DFT results

| compound | symmetry | case | functional | result |
|---|---|---|---|---|
| Ba₂Se₃ | I4₁md, tetragonal | (110) surface plane, film thickness 6.4 Å | rev-vdW-DF2 | electron affinity 3.15 eV |
| CoFCl | P2₁/m, monoclinic | - | r2SCAN+rVV10 | total magnetic moment per atom 1.00 μB/atom |
| SrLaPt₂P₂ | P6₃/mmc, hexagonal | - | r2SCAN+D3(BJ)-ATM | density of states within about 0.4 eV of the Fermi energy 0.296 states/eV per atom |
| Ga₂Sc₃InN₆ | P1, triclinic | - | SOGGA11 | hole effective mass m_h* harmonically averaged over directions 3.292 m0 |
| Zn2Al3 | P-3m1 | neutral B interstitial, 35-atom cell | MVS | density of states within about 0.4 eV of the Fermi energy 0.295 states/eV per atom |
| Cd₆SSe₂Te₃ | Pmm2, orthorhombic | As dopant on a Se site, sublattice concentration 1/4 | r2SCAN | lattice parameter a 4.462 Å; lattice parameter b 13.42 Å; lattice parameter c 6.248 Å; mean distance between the dopant and its 4 nearest neighbours 2.614 Å; change in cell volume per atom -0.329 % |
| CuAg₅Sn₂Sb₂ | Pm, monoclinic | - | r2SCAN | compression modulus 72 GPa |
| SrIr₄Zn₈ | C2/m, monoclinic | neutral Ir vacancy, 26 atoms/cell | r2SCAN | average outward movement of the atoms coordinating the defect site 0.019 Å; maximum host-atom displacement Δr_max 0.157 Å |